According to harmonic transition-state theory on r²SCAN+rVV10//rev-vdW-DF2, the bond-breaking step HCHO* → HCO* + hydrogen adatom on molybdenum (110) with a preadsorbed CO density of 12.5 nm⁻² (A = 1.12 nm²) (remark: the same calculation in rev-vdW-DF2 missed its lab check on clean surfaces' barriers; the barrier may be too high, as the path starts above the reactants' lowest state) has a log10 of the forward rate constant in s⁻¹ (200 °C) of 8.7, a log10 of the forward rate constant in s⁻¹ (300 °C) of 9.5, a log10 of the forward rate constant in s⁻¹ (400 °C) of 10.1 and a log10 of the backward rate constant in s⁻¹ (300 °C, per site at unit coverages) of 3.2.
According to HSE06, an Au_Nb center in ferroelectric LiNbO3 (remark: this charge state isn't settled) has a distance from the Au atom to its nearest neighbour, O (charge +4) of 1.92 Å, a displacement of the Au atom from the lattice site (charge +4) of 0.56 Å, a distance from the Au atom to its nearest neighbour, O (charge +3) of 1.95 Å, a displacement of the Au atom from the lattice site (charge +3) of 0.29 Å, a distance from the Au atom to its nearest neighbour, O (charge +2) of 1.94 Å and a displacement of the Au atom from the lattice site (charge +2) of 0.25 Å.
According to r²SCAN+rVV10, a free-standing (101) film of 8 cation layers cut from monoclinic (P21/c) ZrO2 (with 3 H2O taken up on each face per 42 Å² cell) (remark: the same calculation in HSE06 missed its lab check; sensitive to the arrangement of H; the k-mesh can miss a band edge) has an ionisation energy (from the bulk band edge, mean of both faces) of 6.17 eV.
At the PBEsol level, a single Rh adatom on bare hexagonal La2O3(0001) (not reacted with the substrate) (remark: the same calculation in r2SCAN+rVV10 missed its lab check) shows a binding energy against the free atom (positive if bound) of 3.11 eV.
At the DD-PBE0 on HSE06 geometries level, Mn on Ga's site next to Zn on Ga's site in wurtzite GaN [P63mc] (charge +1, spin 1, about Cs symmetry, nucleus: Ga with 4 N at 1.92 to 2.03 Å, 3.2 Å from the atom with the most spin, mean of 2 alike) (remark: the isotropic part lacks core polarization) shows an isotropic ⁶⁹Ga hyperfine coupling a of 24.1 MHz and an axial ⁶⁹Ga hyperfine coupling b (A∥ = a + 2b) of 2.04 MHz.
According to DLPNO-CCSD(T)/CBS//B3LYP-D4 plus ωB97M-V/SMD solvation, the aqueous reaction HF + [SiF3(OAl(OH)3)]⁻ → SiF4 + [Al(OH)4]⁻ (solutes in molecular (undissociated) form, 1 M in pure water, implicit solvation only) (remark: checked against only a few measurements; the continuum hydrates HF too weakly; continuum solvation is poor at so high a charge) has a Gibbs energy of reaction at 25 °C of 28.3 kJ/mol.
At the HSE06 + one-dimensional multiphonon theory level, the V_C-O_C complex in 4H-SiC [#186] (at the h site of C and the k site of C, spin moment 0 μB in charge state +2 and 1 μB in charge state +1) (remark: such values missed their lab check badly, and real capture can be far faster) shows a direct multiphonon capture cross-section at 300 K (hole capture at charge +1) of 1.5e-19 cm², a direct multiphonon capture cross-section at 150 K (hole capture at charge +1) of 1.4e-20 cm², a direct multiphonon capture cross-section at 450 K (hole capture at charge +1) of 6.8e-19 cm², a direct multiphonon capture coefficient at 300 K (hole capture at charge +1) of 1.4e-12 cm³/s and an activation energy of the capture cross-section near 300 K (hole capture at charge +1) of 0.09 eV.
At the LDA on PBEsol geometries level, Co65Ta35 with an amorphous structure (melt-quenched, ferromagnetic initial moments) (remark: from only two cells; a learned potential made the glass) shows a density of states at the Fermi level of 1.1 states/(eV atom).
At the r²SCAN+rVV10 level, an unsupported (011) nanosheet comprising 8 cationic layers of orthorhombic Pca21-Hf0.5Zr0.5O2 (polar c axis, alternating Hf/Zr planes, (1×2) surface cell, 1 O²⁻ added to the positive face and as many removed from the negative face per 75 Å²) (remark: not checked against measurements) shows a change from the bulk in the spacing between cation layers 3 and 4 (counted from the polarization's positive face) of -3.0 % and a change from the bulk in the spacing between cation layers 4 and 5 (counted from the polarization's positive face) of 1.5 %.
At the PBEsol on HSE06 geometries level, the N_O-Ga_In complex in bixbyite In2O3 (charge +3, spin 1, on the In site with 6 O at a mean 2.19 Å, about C1 symmetry, nucleus: In with 5 O at 2.08 to 2.17 Å, 2.9 Å from the atom with the most spin) (remark: the ground state is unsure; the isotropic part lacks core polarization) shows an isotropic ¹¹⁵In hyperfine coupling a of -9.14 MHz and an axial ¹¹⁵In hyperfine coupling b (A∥ = a + 2b) of 2.81 MHz.
According to rev-vdW-DF2, an ordered monolayer of the amine C6H7N (R-NH2 → RNH2*, R = phenyl) on bare Ru(10-10) (4.36 molecules per nm², 2 per cell) (remark: not checked against measurements) has a reaction energy per molecule (from the uncoated surface and the gas, negative if favourable) of -1.37 eV, a reaction energy per area (from the uncoated surface and the gas, negative if favourable) of -6.0 eV/nm² and a work function of the uncoated surface of 5.05 eV.
At the binary-encounter-Bethe (BEB) theory on G0W0 levels//ωB97X-D3(BJ) level, gaseous Ge(SH)2 (name: bis(sulfanyl)germanium) (remark: not checked against measurements) shows an electron-impact ionization rate coefficient (Maxwellian electrons, kT = 2 eV) of 6.1e-16 m³/s, an electron-impact ionization rate coefficient (Maxwellian electrons, kT = 3 eV) of 4.4e-15 m³/s, an electron-impact ionization rate coefficient (Maxwellian electrons, kT = 5 eV) of 2.5e-14 m³/s and an electron-impact ionization rate coefficient (Maxwellian electrons, kT = 10 eV) of 1.1e-13 m³/s.